Simulation summary

Task: estimate the r2SCAN result for LaMgZnGa2 in I-4m2.
Answer: La 5d contribution to N(EF) in states per eV per La atom 0.55, La 4f contribution to N(EF) in states per eV per La atom 0.066, Zn 3d contribution to N(EF) in states per eV per Zn atom 0.008, Ga 4s contribution to N(EF) in states per eV per Ga atom 0.015 and Ga 4p contribution to N(EF) in states per eV per Ga atom 0.29

Q: What does r2SCAN+U give for Ba2NiF6 in Cmce, No. 64?
A: The shortest Ni–F bond length is 1.94 Å and the shortest Ba–F bond length is 2.64 Å.

Task: estimate the r2SCAN+rVV10 result for K2AgI4 in P21/m, No. 11.
Answer: cell volume per atom 38 Å³ per atom

Q: What does r2SCAN+rVV10 give for CsLaZnTe3 in Cmcm, No. 63?
A: The second-order elastic constant C44 is 3.1 GPa, the second-order elastic constant C55 is 15.8 GPa and the second-order elastic constant C66 is 15.1 GPa.

Task: estimate the r2SCAN result for Ba2PtAgZn in P21/m.
Answer: calculated electronic band gap Eg with SOC included 0.00 eV

Task: estimate the r2SCAN result for ordered Sr0.5Ca0.5Ga2 in Imm2, No. 44.
Answer: formation enthalpy -0.6 eV/atom

Task: estimate the r2SCAN result for Sr2MgAg6 in P-3m1.
Answer: unscreened plasma frequency 4.61 eV, vF,rms 6.64 ×10⁵ m/s, ρλ 17.0 ×10⁻¹⁶ Ω m², ωp,min 4.60 eV, max. plasma freq. 4.64 eV and resistivity scaling figure of merit ρλ for the best axis 14.8 ×10⁻¹⁶ Ω m²

Task: estimate the r2SCAN result for Pd12SnSb3 in P4/mmm, No. 123.
Answer: unscreened plasma frequency 3.75 eV, vF,rms 3.71 ×10⁵ m/s, ρλ 14.4 ×10⁻¹⁶ Ω m², ωp,min 3.29 eV, max. plasma freq. 3.96 eV and resistivity scaling figure of merit ρλ for the best axis 12.6 ×10⁻¹⁶ Ω m²